[harmonic transition-state theory on RPBE//rev-vdW-DF2] reaction Al(C2H5)2(acac)* → Al(C2H5)(acac)* + C2H5* on Al/Cu-terminated η2-CuAl(001) (axes b < c < a), acac: acetylacetonate (remark: the saddle has no imaginary mode on a rigid slab): log10 k_fwd (s⁻¹) at 200 °C = 3.9, log10 k_fwd (s⁻¹) at 300 °C = 5.3, log10 k_fwd (s⁻¹) at 400 °C = 6.3, log₁₀(k_−1/s⁻¹), reverse step, per site with θ = 1 for each reacting adsorbate, T = 300 °C = -1.7, log10 of the reactive sticking coefficient at 300 °C = -13.1
[harmonic transition-state theory on RPBE//rev-vdW-DF2] Ru(CH3C(CH)C(CH2)CH3)* → Ru* + CH3C(CH)C(CH2)CH3* on RuAl(110) (mixed Al/Ru termination): log10 k_fwd (s⁻¹) at 200 °C = 4.5, log10 k_fwd (s⁻¹) at 300 °C = 6.0, log10 k_fwd (s⁻¹) at 400 °C = 7.0, log₁₀(k_−1/s⁻¹), reverse step, per site with θ = 1 for each reacting adsorbate, T = 300 °C = 7.8